Task: estimate the PBEsol result for the band of the Si-H stretch of SiH bonded to three Si (2 modes per cell) at the reacting site before the step SiH2Cl2(g) → SiHCl2* + H* (at two bonded surface atoms (bare Si and bare Si)) on otherwise H-terminated Si(110) (A_cell = 1.3 nm²) (remark: not checked against measurements).
Answer: infrared intensity (per cell, field normal to the surface) 15 km/mol

Q: What does PBEsol give for the band of the skeletal bend at C bonded to two C and Si (mixed with the C-C stretch of CH bonded to two C; Si-C stretch of C bonded to two C and Si; one mode per cell) at the reacting site after the step O-H* + SiPh(OMe)3 → O-SiPh(OMe)2* + MeOH on a-SiO2 with 4.1 surface OH sites per nm² (A_cell = 1.5 nm²) (remark: not checked against measurements; one small patch, and a learned potential made the glass; the product may have lower forms)?
A: The infrared intensity (per cell, field normal to the surface) is 1.1 km/mol.